Simulation summary

## beta-gallium sesquioxide in #12, hydrogen–carbon complex (H<sub>i</sub>–C<sub>O</sub>), charge -1, at a 3-fold site of O, Cs symmetry, local vibrational mode: the highest of 4, mainly a stretch of C-H
DFT-r2SCAN results
harmonic wavenumber ν̃: 3176 cm^-1
harmonic wavenumber with deuterium substituted for the hydrogen atom of the defect: 2326 cm^-1
ω<sub>harm</sub> (¹²C → ¹³C at the defect's C): 3167 cm^-1

## OH/H<sub>2</sub>O-terminated AlN(0001) (3:1 ratio, all surface Al atoms capped), band of the Al-O stretch of OH bonded to Al (mixed with the motion of the slab's own bonds; 8 modes per cell), 1.0 nm² supercell
r2SCAN+rVV10 results
remark: the slab has an unscreened polarization field; noisy force constants
harmonic band position averaged over modes with intensities as weights: 706 cm^-1
harmonic frequency with H replaced by D: 714 cm^-1

## wurtzite gallium mononitride in #186, zinc–boron complex (Zn<sub>Ga</sub>–B<sub>Ga</sub>), charge -1, C1 symmetry, local vibrational mode: the 2nd highest of 8
RPBE at r2SCAN's lattice results
remark: may lie within the host's longitudinal optical band
harmonic wavenumber ν̃: 753 cm^-1

## hydroxylated MgO(111), with 13.1 bridging OH per nm², band of the O-H stretch of weakly hydrogen-bonded OH bonded to Hf and three Mg (2 modes per cell) at the reacting site after the step O-H* + HfCl4 → O-HfCl3* + HCl, 0.9 nm² supercell
DFT-PBEsol results
remark: such values missed their lab check in r2SCAN+rVV10; the product may have lower forms
harmonic band position averaged over modes with intensities as weights: 3543 cm^-1

## corundum (aluminum(III) oxide), hydrogen–lanthanum complex (H<sub>i</sub>–La<sub>Al</sub>), charge -1, C1 symmetry, local vibrational mode: the 2nd highest of 3
DFT-r2SCAN results
harmonic wavenumber ν̃: 1459 cm^-1
harmonic vibrational frequency (80-site supercell, single k-point): 1462 cm^-1
harmonic wavenumber with deuterium substituted for the hydrogen atom of the defect: 1061 cm^-1

## hydroxylated m-HfO<sub>2</sub>(-111) surface (OH coverage: 2.3 nm⁻² terminal, 2.3 nm⁻² bridging), band of the skeletal bend at Hf bonded to F and six O (mixed with the skeletal bend at W bonded to five F and two O; Hf-O stretch of OH bonded to two Hf; the 3rd highest in wavenumber of 4 such; 2 modes per cell) at the reacting site after the step O-H* + WF6 → O-WF5* + HF, 1.3 nm² supercell
r2SCAN+rVV10 results
remark: such values missed their lab check in r2SCAN+rVV10; the product may have lower forms; less sure, as it couples to atoms that were held
harmonic band position averaged over modes with intensities as weights: 496 cm^-1
harmonic frequency with H replaced by D: 484 cm^-1

## tungstenite (tungsten(IV) sulfide) in #194, hydrogen–carbon complex (H<sub>i</sub>–C<sub>S</sub>), 2H polytype, at the measured lattice, charge -1, C3v symmetry, local vibrational mode: the 2nd highest of 4, a bend or wag of H across its bond to C, 2-fold degenerate
DFT-PBEsol results
harmonic wavenumber ν̃: 831 cm^-1

## Si(111) with a full monolayer of H in on-top sites, band of the skeletal bend at N bonded to two C and Hf (mixed with the skeletal bend at Hf bonded to three N and Si; 3 modes per cell) at the reacting site after the step Si-H* + Hf(NEtMe)4 → Si-Hf(NEtMe)3* + HNEtMe, 1.2 nm² supercell
DFT-PBEsol results
remark: the product may have lower forms
harmonic band position averaged over modes with intensities as weights: 403 cm^-1

## low quartz (silicon(IV) oxide), phosphorus–magnesium complex (P<sub>Si</sub>–Mg<sub>Si</sub>), charge -1, C1 symmetry, local vibrational mode: the 2nd highest of 2, mainly a stretch of O-P, in a phonon gap
RPBE at r2SCAN's lattice results
remark: its lab check passed, but had no case like this
harmonic wavenumber ν̃: 970 cm^-1

## 4H-SiC(0001) surface with each topmost Si atom terminated by one H, band of the rock of CH3 bonded to Si (the highest in wavenumber of 3 such; 3 modes per cell) at the reacting site after the step Si-H* + SiMe3(NMe2) → Si-SiMe3* + HNMe2, 1.0 nm² supercell
r2SCAN+rVV10 results
remark: the product may have lower forms
harmonic band position averaged over modes with intensities as weights: 854 cm^-1
harmonic frequency with H replaced by D: 706 cm^-1

## gaseous SbOCl⁻, doublet, anion of: chlorooxoantimony
ωB97X-D3(BJ) results
harmonic wave number ν̃ of vibration 1 of 3 in order of increasing energy: 169 cm^-1
harmonic wave number ν̃ of vibration 2 of 3 in order of increasing energy: 271 cm^-1
harmonic wave number ν̃ of vibration 3 of 3 in order of increasing energy: 820 cm^-1

## sinoite (disilicon dinitride oxide), hydrogen–vacancy complex (H<sub>i</sub>–V<sub>N</sub>), charge -2, C1 symmetry, local vibrational mode: the only one, mainly a stretch of Si-H
DFT-r2SCAN results
harmonic wavenumber ν̃: 1794 cm^-1
harmonic wavenumber with deuterium substituted for the hydrogen atom of the defect: 1286 cm^-1

## beta-Si3N4 in P63/m, B on Si's site next to C on Si's site, charge 0, C1 symmetry, local vibrational mode: the highest of 5, mainly a stretch of N-C
RPBE at r2SCAN's lattice results
harmonic wavenumber ν̃: 1327 cm^-1

## indium gallium zinc oxide in #10, oxygen–silicon complex (O<sub>i</sub>–Si<sub>Ga</sub>), Ga and Zn ordered in rows, charge +1, C1 but nearly Cs symmetry, local vibrational mode: the 2nd highest of 4, mainly a stretch of O-Si
RPBE at r2SCAN's lattice results
remark: its lab check passed, but had no case like this
harmonic wavenumber ν̃: 793 cm^-1

## rhombohedral lanthanum aluminium oxide in #167, hydrogen interstitial (H<sub>i</sub>), charge +1, C1 symmetry, local vibrational mode: the 3rd highest of 3, a bend or wag of H across its bond to O
HSE06 at r2SCAN's lattice results
harmonic wavenumber ν̃: 1000 cm^-1

## c-diindium trioxide, oxygen–hydrogen complex (O<sub>i</sub>–H<sub>i</sub>), charge +1, C1 symmetry, local vibrational mode: the 3rd highest of 4, a bend or wag of H across its bond to O
RPBE at r2SCAN's lattice results
harmonic vibrational frequency (80-site supercell, single k-point): 1031 cm^-1

## Ge(100)-(2×1), with one H on each dimer atom, band of the antisymmetric Hf-N stretch of N bonded to two C and Hf (mixed with the rock of CH3 bonded to N; 2 modes per cell) at the reacting site after the step Ge-H* + Hf(NMe2)4 → Ge-Hf(NMe2)3* + HNMe2, 1.3 nm² cell
r2SCAN+rVV10 results
remark: the product may have lower forms
harmonic band position averaged over modes with intensities as weights: 547 cm^-1
harmonic frequency with H replaced by D: 486 cm^-1

## hexagonal boron nitride, hydrogen–nitrogen complex (H<sub>i</sub>–N<sub>B</sub>), at the measured lattice, charge +1, C3v symmetry, local vibrational mode: the only one, mainly a stretch of N-H
DFT-HSE06 results
harmonic wavenumber ν̃: 2990 cm^-1

## gaseous AsOBr2⁺, singlet, rearranged, cation of: dibromooxoarsenic
ωB97X-D3(BJ) results
harmonic wave number ν̃ of vibration 1 of 6 in order of increasing energy: 89 cm^-1
harmonic wave number ν̃ of vibration 2 of 6 in order of increasing energy: 171 cm^-1
harmonic wave number ν̃ of vibration 3 of 6 in order of increasing energy: 245 cm^-1
harmonic wave number ν̃ of vibration 4 of 6 in order of increasing energy: 376 cm^-1
harmonic wave number ν̃ of vibration 5 of 6 in order of increasing energy: 526 cm^-1
harmonic wave number ν̃ of vibration 6 of 6 in order of increasing energy: 900 cm^-1

## monoclinic ZrO2 in P21/c, La on Zr's site next to interstitial H, charge -2, C1 symmetry, local vibrational mode: the 3rd highest of 3
DFT-r2SCAN results
harmonic wavenumber ν̃: 950 cm^-1
harmonic vibrational frequency (72-site supercell, single k-point): 941 cm^-1
harmonic vibrational frequency with ¹⁸O substituted for ¹⁶O at an O site 2.32 Å from the defect H atom: 947 cm^-1

## HfZrO4 in Pc, Y on Zr's site next to interstitial H, polar orthorhombic phase, Hf and Zr in alternate (001) planes, charge 0, C1 symmetry, local vibrational mode: the 3rd highest of 3, a bend or wag of H across its bond to O
DFT-r2SCAN results
remark: may lie within the host's longitudinal optical band
harmonic wavenumber ν̃: 830 cm^-1
harmonic vibrational frequency with ¹⁸O substituted for ¹⁶O at an O site 0.97 Å from the defect H atom: 828 cm^-1

## pristine Ru(0001), gain peak (mostly the bend of CH bonded to two C and Ru) in the infrared difference spectrum (after less before, reacting groups only, field normal to the surface, 20 cm-1 line width) of the step aniline → NHPh* + H* (aniline dissociates at a bond to H), 1.0 nm² supercell
r2SCAN+rVV10 results
remark: such values missed their lab check in r2SCAN+rVV10; the product may have lower forms
band position (harmonic approximation): 1120 cm^-1

## gaseous BiCl3, name: bismuth trichloride
ωB97X-D3(BJ) results
harmonic wave number ν̃ of vibration 1 of 6 in order of increasing energy: 108 cm^-1
harmonic wave number ν̃ of vibration 2 of 6 in order of increasing energy: 110 cm^-1
harmonic wave number ν̃ of vibration 3 of 6 in order of increasing energy: 125 cm^-1
harmonic wave number ν̃ of vibration 4 of 6 in order of increasing energy: 348 cm^-1
harmonic wave number ν̃ of vibration 5 of 6 in order of increasing energy: 348 cm^-1
harmonic wave number ν̃ of vibration 6 of 6 in order of increasing energy: 373 cm^-1

## gaseous RhO3⁻, triplet, anion of: rhodium trioxide
ωB97X-D3(BJ) results
harmonic wave number ν̃ of vibration 1 of 6 in order of increasing energy: 234 cm^-1
harmonic wave number ν̃ of vibration 2 of 6 in order of increasing energy: 290 cm^-1
harmonic wave number ν̃ of vibration 3 of 6 in order of increasing energy: 290 cm^-1
harmonic wave number ν̃ of vibration 4 of 6 in order of increasing energy: 851 cm^-1
harmonic wave number ν̃ of vibration 5 of 6 in order of increasing energy: 852 cm^-1
harmonic wave number ν̃ of vibration 6 of 6 in order of increasing energy: 912 cm^-1